When InSc2Zn in Pmmm is calculated with HSE12s, the lowest optical phonon at the zone centre (negative if imaginary) is 115.9 cm⁻¹.
We ran GGA-PBEsol on Cu3AuY2 in P4mm and found that its lowest optical phonon at the zone centre (negative if imaginary) is 49.24 cm⁻¹, its resistivity from phonons at 300 K (in the basal plane) is 17.15 μΩ cm, its resistivity from phonons at 300 K (along c) is 28.51 μΩ cm, its electron-phonon coupling constant λ is 0.295 and its electrons' mean free path at 300 K is 8.466 nm.
We ran HSE on Ti4ZnInN2 in P-6m2 (-2% uniaxial strain along [1-100]) and found that its lowest optical phonon at the zone centre (negative if imaginary) is 79.63 cm⁻¹.
We ran SevenNet-l3i5 (machine-learned potential) on antiperovskite La3InO in Pm-3m (+2.25% uniaxial strain along [110], other dimensions held) and found that its lowest optical phonon at the zone centre (negative if imaginary) is 24.95 cm⁻¹.
When MoP2 in Cmc21 (-2% biaxial strain in the (100) plane) is calculated with GGA-PBEsol, the lowest optical phonon at the zone centre (negative if imaginary) is 222.9 cm⁻¹.
When InCu in P6/mmm is calculated with r²SCAN, the lowest optical phonon at the zone centre (negative if imaginary) is 60.48 cm⁻¹.
We ran GGA-PBEsol on ZnO in I4/m and found that its lowest optical phonon at the zone centre (negative if imaginary) is 70.30 cm⁻¹.
We ran HSE03 on MgPdPtZr in F-43m and found that its lowest optical phonon at the zone centre (negative if imaginary) is 77.52 cm⁻¹.
When Al3In4NP6 in R3m is calculated with r²SCAN, the lowest optical phonon at the zone centre (negative if imaginary) is -95.28 cm⁻¹.
We ran r²SCAN on AgSr2NaCl6 in R3 and found that its lowest optical phonon at the zone centre (negative if imaginary) is 52.17 cm⁻¹, its mean electronic relative permittivity is 2.718, its long-wavelength refractive index (mean over directions) is 1.649 and its birefringence (extraordinary less ordinary index) is -0.009.
We ran PET-OMat-S (machine-learned potential) on Sn2SiGe2 in R3m (under 8 GPa) and found that its lowest optical phonon at the zone centre (negative if imaginary) is 11.30 cm⁻¹.
We ran GGA-PBEsol on AuAg2Na3F6 in C2/m and found that its lowest optical phonon at the zone centre (negative if imaginary) is 29.65 cm⁻¹, its mean electronic relative permittivity is 3.505 and its long-wavelength refractive index (mean over directions) is 1.872.
When vanadium disilicide in Cmcm is calculated with GGA-PBEsol, the lowest optical phonon at the zone centre (negative if imaginary) is 153.9 cm⁻¹.
We ran MACE-MPA-0 (machine-learned potential) on Sn2Cd2LaBa in P-3m1 and found that its lowest optical phonon at the zone centre (negative if imaginary) is 26.99 cm⁻¹.
We ran r²SCAN on Cd2Zn3S3Se2 in Imm2 and found that its lowest optical phonon at the zone centre (negative if imaginary) is 42.36 cm⁻¹, its mean electronic relative permittivity is 5.894 and its long-wavelength refractive index (mean over directions) is 2.428.
When In2S2Se in I41md is calculated with r²SCAN, the lowest optical phonon at the zone centre (negative if imaginary) is 36.55 cm⁻¹, the mean lattice thermal conductivity at 300 K is 1.700 W/(m K), the lattice thermal conductivity across the c axis at 300 K is 1.755 W/(m K), the lattice thermal conductivity along the c axis at 300 K is 1.592 W/(m K) and the mean lattice thermal conductivity at 300 K with a single isotope of each element is 1.708 W/(m K).
We ran GGA-PBEsol on Sc2InAlN4 in P3m1 and found that its lowest optical phonon at the zone centre (negative if imaginary) is 83.70 cm⁻¹, its mean electronic relative permittivity is 6.452, its mean lattice thermal conductivity at 300 K is 33.07 W/(m K), its lattice thermal conductivity across the c axis at 300 K is 39.71 W/(m K), its lattice thermal conductivity along the c axis at 300 K is 19.80 W/(m K) and its mean lattice thermal conductivity at 300 K with a single isotope of each element is 33.13 W/(m K).
We ran r²SCAN on Al7P5As2 in R3m and found that its lowest optical phonon at the zone centre (negative if imaginary) is 52.17 cm⁻¹, its mean lattice thermal conductivity at 300 K is 53.02 W/(m K), its lattice thermal conductivity across the c axis at 300 K is 64.97 W/(m K), its lattice thermal conductivity along the c axis at 300 K is 29.10 W/(m K) and its mean lattice thermal conductivity at 300 K with a single isotope of each element is 53.02 W/(m K).
When BiAuOTe in P4/nmm is calculated with r²SCAN, the lowest optical phonon at the zone centre (negative if imaginary) is -58.79 cm⁻¹.
When CaMnF6 in R-3 (+1.5% biaxial strain in the (0001) plane, other dimensions held) is calculated with r²SCAN (remark: doubtful: it relaxed to a cell whose proportions differ from the given one's by over 8%), the lowest optical phonon at the zone centre (negative if imaginary) is 96.87 cm⁻¹.
When CoMn in Pmma (ε_biax = +1% in the (001) plane) is calculated with HSE, the lowest optical phonon at the zone centre (negative if imaginary) is 158.1 cm⁻¹.
We ran SevenNet-l3i5 (machine-learned potential) on In5AgLa in P4/mmm and found that its lowest optical phonon at the zone centre (negative if imaginary) is 29.11 cm⁻¹.
When Sn3WHf2 in R-3m is calculated with HSE, the lowest optical phonon at the zone centre (negative if imaginary) is -79.92 cm⁻¹.
We ran GGA-PBEsol on Tl2Al2SSe3 in P3m1 and found that its lowest optical phonon at the zone centre (negative if imaginary) is 32.13 cm⁻¹.